Simulation summary

| Crystal | Space group | System | Functional | Result |
|---|---|---|---|---|
| Ta₂GaSi | P6₃/mmc, #194 | - | r2SCAN | density 10.96 g/cm3; nearest-neighbor distance averaged over all atoms 2.547 Å; cell length a 3.544 Å; lattice constant c 12.80 Å; average distance from the Si site to its 6 nearest neighbors 2.492 Å |
| P | R-3m, #166 | initially R-3m | PBEsol+D3(BJ) | density of states within about 0.2 eV of the Fermi energy 0.146 states/eV per atom |
| Zr₃Pt₃Al₂Ga | Amm2, #38 | - | MN15-L | density of states within about 0.2 eV of the Fermi energy 0.327 states/eV per atom |
| BaTiAs₂ | P6₃/mmc, #194 | - | PBEsol | density of states within about 0.2 eV of the Fermi energy 0.289 states/eV per atom |